Relaxed structures from a DFT study of these cases:
- bulk wurtzite Al0.67Sc0.33N; ordered alloy with zigzag chains of the rarer cation, stress-free
- bulk bcc Mo; stress-free
- a shorted capacitor of wurtzite Al0.67Sc0.33N (0001) between Mo(110) electrodes; 8 cation planes thick, ordered alloy with zigzag chains of the rarer cation, bcc Mo strained to fit the film, single domain

They can include metastable forms, forms that only their symmetry keeps from distorting, and reference structures, such as a clean host or a free molecule. Many lattices were held, and may come from another functional. Learned potentials proposed many of the starting structures, and made any amorphous part.

A periodic stack of film and electrode (48 Al, 48 Mo, 72 N, 24 Sc and 12 Ti atoms), relaxed in r2SCAN+rVV10 with its third lattice vector free:
204
Lattice="5.6364 0 0 -2.8182 14.7152 0 1.747 2.1761 31.336" pbc="T T T"
Al -0.176 3.234 0
Al -0.039 6.527 0.033
Al 2.83 8.071 -0.001
N 2.889 1.796 1.82
N 0.035 3.079 1.842
N 3.017 11.631 1.836
N 0.171 12.843 1.807
N 0.085 6.622 1.903
N 2.893 7.948 1.886
N 2.612 4.852 2.103
N -0.115 9.76 2.084
N 2.65 14.719 2.067
Sc 1.996 9.797 2.299
Sc -0.87 14.654 2.257
Sc 4.703 4.875 2.376
Al 4.644 1.657 2.486
Al 1.811 3.181 2.483
Al 1.844 6.539 2.511
Al -0.95 8.082 2.457
Al -0.879 11.452 2.476
Al 1.915 13.014 2.455
N 4.577 1.757 4.35
N -1.026 7.984 4.34
N -0.995 11.562 4.342
N 1.816 12.898 4.327
N 1.747 3.059 4.35
N 1.784 6.644 4.38
N 4.817 4.865 4.549
N 2.057 9.783 4.504
N -0.781 14.666 4.471
Sc -0.036 9.764 4.802
Sc 2.772 14.691 4.806
Al 2.806 1.625 4.939
Sc 2.725 4.849 4.855
Al -0.001 6.544 4.95
Al 2.837 8.095 4.932
Al 2.858 11.459 4.93
Al 0.036 13.009 4.929
Al -0.018 3.187 4.962
N 2.888 1.733 6.82
N 0.07 3.084 6.838
N 0.079 6.646 6.828
N 2.904 7.991 6.813
N 2.92 11.569 6.81
N 0.102 12.905 6.811
N 2.655 4.858 7.024
N -0.138 9.773 6.987
N 2.677 14.685 6.987
Sc 4.747 4.871 7.327
Sc 1.952 9.781 7.295
Sc -0.883 14.669 7.334
Al 4.67 1.632 7.416
Al 1.852 3.176 7.427
Al 1.86 6.552 7.413
Al -0.955 8.099 7.404
Al -0.937 11.454 7.398
Al 1.878 13.009 7.409
N 4.596 1.729 9.301
N 1.782 3.074 9.309
N 1.787 6.656 9.297
N 4.605 7.996 9.284
N -1.019 11.556 9.284
N 1.798 12.909 9.299
N 2.032 9.78 9.448
N 4.83 4.865 9.496
N -0.803 14.673 9.497
Sc 2.736 4.868 9.804
Sc -0.049 9.769 9.776
Sc 2.756 14.682 9.829
Al 2.822 1.633 9.91
Al 5.635 3.178 9.891
Al 0.004 6.555 9.884
Al 2.83 8.107 9.881
Al 2.836 11.447 9.873
Al 0.013 12.996 9.888
N 2.898 1.724 11.797
N 5.709 3.073 11.767
N 0.074 6.661 11.759
N 2.9 8.016 11.764
N 2.906 11.54 11.757
N 0.084 12.894 11.77
N -0.122 9.771 11.935
N 2.653 4.865 11.984
N 2.69 14.678 12.024
Sc 4.765 4.871 12.264
Sc 1.941 9.775 12.328
Al -0.949 11.428 12.344
Al 1.867 12.98 12.348
Sc -0.856 14.661 12.332
Al 4.678 1.654 12.399
Al 1.84 3.173 12.378
Al 1.849 6.573 12.355
Al 4.684 8.108 12.366
N 1.765 6.696 14.223
N 4.602 8.012 14.242
N -1.044 11.519 14.219
N 1.77 12.878 14.218
N 4.586 1.755 14.285
N 1.745 3.057 14.257
N 4.85 4.864 14.415
N 2.038 9.797 14.553
N -0.768 14.634 14.588
Sc 2.732 4.888 14.669
Sc 2.711 14.662 14.732
Al -0.008 6.554 14.849
Al 2.815 1.68 14.883
Al 5.624 3.202 14.912
Al 2.839 8.075 14.867
Sc -0.076 9.765 14.865
Al 2.834 11.497 14.86
Al 0.018 12.898 14.861
N 2.571 4.924 16.722
N 0.036 6.678 16.71
N 2.932 7.974 16.745
N 2.872 1.774 16.773
N 5.67 3.062 16.832
N 2.737 14.657 16.87
N -0.009 9.792 17.006
Sc -0.829 14.596 16.99
Sc 2.119 9.831 17.143
Al 4.649 1.565 17.296
Al 1.849 3.312 17.316
Sc 4.628 4.926 17.329
Al 1.799 6.552 17.325
Al 4.689 8.116 17.408
Al -0.201 11.709 17.443
Al 2.55 12.775 17.454
N 1.625 16.028 19.245
Ti 0.241 9.796 19.424
Ti 2.973 14.608 19.546
Ti 5.898 2.707 19.664
N -1.224 15.971 19.69
Ti 3.065 2.613 19.796
Ti 1.705 5.023 19.834
Ti 2.819 7.479 19.831
Ti 4.327 12.252 19.849
Ti 0.181 14.611 19.783
Ti 0.046 7.286 19.903
Ti 1.484 12.116 19.853
Ti 3.193 9.896 19.996
Ti 4.417 5.042 20.176
Mo 3.463 13.514 22.016
Mo -1.261 15.969 21.954
Mo 5.351 3.716 22.133
Mo 2.499 3.75 22.126
Mo 0.729 6.198 22.145
Mo 1.586 8.626 22.093
Mo 4.438 8.627 22.101
Mo -0.331 11.03 22.084
Mo 2.483 11.058 22.113
Mo 0.641 13.497 22.061
Mo 1.573 15.982 22.083
Mo 3.506 6.22 22.19
Mo -0.341 14.749 24.24
Mo 2.52 14.758 24.233
Mo 3.469 2.473 24.26
Mo 6.291 2.488 24.293
Mo 1.62 4.93 24.348
Mo 5.403 7.408 24.342
Mo 0.638 9.85 24.304
Mo 3.456 9.835 24.3
Mo 1.574 12.3 24.255
Mo 4.375 12.297 24.276
Mo 4.431 4.951 24.351
Mo 2.569 7.415 24.356
Mo 0.572 13.554 26.438
Mo 5.365 3.702 26.543
Mo 4.489 8.621 26.547
Mo 2.491 11.078 26.495
Mo 5.301 11.09 26.456
Mo 1.537 15.952 26.485
Mo 4.375 15.967 26.475
Mo 2.581 3.71 26.577
Mo 0.73 6.154 26.585
Mo 3.543 6.184 26.594
Mo 1.657 8.64 26.576
Mo 3.389 13.52 26.553
Mo 6.206 2.578 28.617
Mo 1.182 12.521 28.585
Mo 5.635 7.335 28.712
Mo 3.614 9.783 28.676
Mo 2.491 14.749 28.698
Mo 3.427 2.257 28.774
Mo 1.82 4.823 28.755
Mo 4.492 4.969 28.811
Mo 2.547 7.459 28.785
Mo 0.664 10.048 28.806
Mo -0.527 14.741 28.847
Mo 4.007 12.071 28.877
N 6.144 4.028 30.445
N 0.817 13.796 30.446
N 3.286 5.161 30.609
N 3.637 15.075 30.613
N 3.456 8.809 30.656
N 0.731 10.159 30.868
N 0.827 7.088 30.999
N 3.867 11.986 31.111
N 0.913 16.836 31.124
Sc 7.296 2.226 31.201
Sc 4.368 7.002 31.249
Sc 1.76 11.932 31.206
Al 4.446 3.805 31.301
Al 4.672 13.647 31.328
Al 1.817 15.211 31.286

A periodic stack of film and electrode (48 Al, 48 Mo, 72 N, 24 Sc and 12 Ti atoms), relaxed in r2SCAN+rVV10 with its third lattice vector free:
204
Lattice="5.6364 0 0 -2.8182 14.7152 0 0.8676 -2.6415 31.405" pbc="T T T"
N 2.945 7.983 1.728
N 2.878 1.737 1.817
N 0.056 3.059 1.813
N 0.144 6.784 1.754
N 2.835 11.628 1.779
N 0 12.938 1.779
N 2.667 4.89 2.035
N 5.437 -0.032 2.125
N -0.199 9.858 2.093
Sc -0.847 4.919 2.242
Sc 1.918 9.774 2.288
Sc 1.889 0.009 2.438
Al 1.842 3.202 2.418
Al 1.889 6.588 2.425
Al -0.955 8.139 2.438
Al 4.637 1.671 2.478
Al -1.038 11.524 2.47
Al 1.773 13.014 2.477
N 4.564 1.784 4.341
N 1.761 3.109 4.294
N 1.775 6.697 4.287
N -1.053 8.019 4.298
N -1.108 11.622 4.323
N 1.7 12.9 4.331
N -0.792 4.908 4.424
N 2.002 9.797 4.441
N 1.978 0.003 4.547
Sc 2.754 4.898 4.78
Sc -0.095 9.821 4.797
Sc 5.503 -0.015 4.853
Al -0.013 3.236 4.915
Al -0.004 6.574 4.908
Al 2.806 8.131 4.922
Al 2.763 11.473 4.943
Al 2.79 1.692 4.958
Al -0.056 13.029 4.975
N 2.865 1.79 6.821
N 0.052 3.132 6.795
N 0.055 6.681 6.783
N 2.869 8.032 6.792
N 2.85 11.578 6.813
N 0.034 12.929 6.832
N 2.647 4.906 6.943
N 5.437 -0.005 6.986
N -0.185 9.811 6.953
Sc 1.894 0.008 7.341
Sc 4.722 4.907 7.344
Al 4.647 1.688 7.421
Al 1.831 3.242 7.418
Al 1.836 6.575 7.398
Al -0.985 8.13 7.4
Sc 1.892 9.798 7.356
Al -1.001 11.477 7.427
Al 1.817 13.03 7.433
N 4.575 1.784 9.295
N 1.756 3.135 9.298
N 1.754 6.678 9.275
N -1.064 8.028 9.276
N -1.067 11.584 9.302
N 1.752 12.934 9.302
N 1.984 0.004 9.471
N 4.799 4.904 9.484
N 1.979 9.806 9.491
Sc 5.536 0.002 9.841
Al 2.795 1.681 9.914
Al -0.024 3.224 9.918
Sc 2.713 4.909 9.858
Al -0.024 6.586 9.902
Al 2.794 8.119 9.901
Sc -0.112 9.803 9.852
Al 2.789 11.493 9.918
Al -0.028 13.041 9.915
N 2.873 1.773 11.791
N 0.051 3.118 11.793
N 0.05 6.689 11.773
N 2.868 8.017 11.772
N 2.868 11.601 11.789
N 0.053 12.949 11.79
N 5.466 0.004 11.97
N 2.631 4.907 12.001
N -0.188 9.805 11.984
Sc 4.734 4.905 12.329
Sc 1.917 9.808 12.308
Sc 1.904 0.004 12.368
Al 4.651 1.672 12.419
Al 1.829 3.212 12.412
Al 1.816 6.597 12.415
Al -1 8.115 12.407
Al -0.986 11.502 12.399
Al 1.834 13.048 12.414
N 4.58 1.762 14.297
N 1.756 3.106 14.282
N 1.717 6.709 14.29
N -1.092 8.008 14.278
N -1.053 11.602 14.262
N 1.764 12.956 14.289
N 2.002 9.816 14.432
N 1.982 0.007 14.528
N 4.811 4.896 14.46
Sc 2.703 4.914 14.774
Sc -0.096 9.8 14.764
Sc 5.535 -0.001 14.908
Al 2.806 1.693 14.934
Al -0.02 3.219 14.905
Al -0.056 6.583 14.928
Al 2.777 8.135 14.908
Al 2.808 11.493 14.876
Al -0.019 13.025 14.914
N 2.906 11.586 16.739
N 2.91 1.821 16.82
N 0.059 3.114 16.774
N -0.019 6.693 16.822
N 2.835 8.032 16.801
N 0.075 12.901 16.78
N 2.568 4.924 16.861
N -0.166 9.791 16.861
N 5.466 -0.01 17.094
Sc 1.905 9.838 17.337
Sc 1.97 -0.009 17.377
Al 1.833 3.267 17.407
Sc 4.652 4.88 17.373
Al 1.773 6.569 17.391
Al -1.02 8.193 17.435
Al -0.95 11.425 17.407
Al 1.855 12.991 17.428
Al 4.688 1.696 17.468
Mo 5.342 -0.048 19.675
Mo 3.456 2.422 19.95
Mo 0.652 2.519 19.935
Mo 1.72 4.908 19.863
Mo -0.164 7.257 19.97
Mo 2.655 7.425 19.959
Mo 0.628 9.853 20.003
Mo 2.533 -0.026 20.121
Mo 3.549 9.863 20.06
Mo -1.232 12.305 20.06
Mo 1.589 12.26 20.056
Mo 4.474 4.865 20.15
Mo 1.56 1.206 22.129
Mo 4.455 1.222 22.129
Mo -0.234 3.665 22.15
Mo 2.537 3.667 22.144
Mo 0.649 -1.228 22.201
Mo 3.523 -1.223 22.193
Mo 0.727 6.142 22.163
Mo 3.506 6.15 22.162
Mo -1.16 8.592 22.187
Mo 1.647 8.587 22.163
Mo -0.233 11.035 22.229
Mo 2.568 11.023 22.213
Mo 3.484 2.436 24.347
Mo 2.544 -0.01 24.388
Mo 5.36 -0.011 24.399
Mo 0.662 2.445 24.387
Mo 1.613 4.904 24.373
Mo 4.423 4.906 24.407
Mo -0.23 7.36 24.409
Mo 2.584 7.36 24.417
Mo 0.717 9.812 24.441
Mo 3.538 9.813 24.435
Mo -1.175 12.266 24.435
Mo 1.649 12.263 24.454
Mo 3.53 -1.226 26.646
Mo 1.544 1.239 26.566
Mo 4.375 1.229 26.566
Mo -0.31 3.665 26.58
Mo 2.471 3.712 26.563
Mo 0.667 6.123 26.61
Mo 3.499 6.129 26.602
Mo -1.151 8.57 26.635
Mo 1.686 8.565 26.621
Mo 0.716 -1.224 26.652
Mo -0.15 11.021 26.677
Mo 2.652 11.043 26.672
Ti 3.209 2.644 28.596
Ti 4.393 4.793 28.746
Ti 1.95 -2.397 28.818
Ti 5.274 -0.067 28.785
Ti 2.452 0.222 28.834
Ti -0.302 7.326 28.836
Ti 0.908 9.6 28.815
Ti 1.494 5.016 28.89
Ti 3.709 9.862 28.87
Ti 0.312 2.387 29.043
Ti 2.579 7.333 28.951
Ti 1.855 12.082 29.023
N 2.686 4.054 30.435
N -0.139 5.518 30.515
N -0.407 9.041 30.491
N 2.395 10.275 30.546
N 5.417 -0.979 30.654
N 2.658 0.47 30.803
N -0.056 12.103 30.833
N 2.784 7.157 31.048
N 0.141 2.283 31.112
Al 3.64 -1.007 31.349
Al 0.866 0.523 31.338
Sc 3.649 2.254 31.265
Al 0.897 4.005 31.312
Al 3.687 5.517 31.272
Al 3.521 8.853 31.332
Al 0.672 10.442 31.334
Sc 0.711 7.292 31.356
Sc 3.517 11.989 31.397
